When the (0 0 1) surface of titanium tungsten carbide (Ti2W2C3) (C2/m) (5.1 Å film) is calculated with r²SCAN, the DOS within ~0.2 eV of E_F is 0.606 states/eV per atom.
When ordered Hf0.5Ti0.5Ni (R-3m) is calculated with DFT-LDA, the DOS within ~0.2 eV of E_F is 0.812 states/eV per atom and the average Fermi velocity is 2.141 10⁵ m/s.
When the (11-20) surface of Ti4SnPN2 (P-6m2) (4.7 Å film) is calculated with GGA-PBEsol, the DOS within ~0.2 eV of E_F is 0.608 states/eV per atom.
When the (100) surface of SrAg5In (I-4m2) (3.6 Å film) is calculated with vdW-DF-C09 (remark: doubtful), the DOS within ~0.2 eV of E_F is 0.425 states/eV per atom.
When the (10-10) surface of intermetallic Zr3RhCo2Ga3 (P-62m) (18.0 Å film) is calculated with r²SCAN, the DOS within ~0.2 eV of E_F is 0.712 states/eV per atom.
We ran GGA-PBEsol on the (0 0 1) surface of hafnium titanium nitride (HfTi4N4) (I4/m) (6.3 Å film) and found that its DOS within ~0.2 eV of E_F is 0.404 states/eV per atom.
We ran HSE on the (110) surface of Ir4Rh5Ni (P4/mmm) (3.8 Å film) and found that its DOS within ~0.2 eV of E_F is 0.542 states/eV per atom, its spin polarisation near the Fermi level is 6.78 % and its largest local spin magnetic moment μ_spin is 1.440 μ_B.
We ran HSE12 on the (101) surface of CaNi2Cu4 (I4/mmm) (11.3 Å film) and found that its DOS within ~0.2 eV of E_F is 0.231 states/eV per atom.